{"formula": "NNb", "sg": "Fm-3m", "case": "in uniaxial strain normal to (111), lateral lattice held", "xc": "DFT-r2SCAN", "remark": "in r2SCAN the structure is unstable, or nearly so, even before it's strained", "Nb-N bond length (most elongated bond of this type) under a tensile strain of 15% [angstrom]": 2.321, "Nb-N bond length (most elongated bond of this type) under a tensile strain of 18% [angstrom]": 2.345, "Nb-N bond length (most elongated bond of this type) under a tensile strain of 21% [angstrom]": 2.370, "Nb-N bond length (most elongated bond of this type) under a tensile strain of 24% [angstrom]": 2.395, "Nb-N bond length (most elongated bond of this type) under a tensile strain of 27% [angstrom]": 2.420, "Nb-N bond length (most elongated bond of this type) under a tensile strain of 30% [angstrom]": 2.446}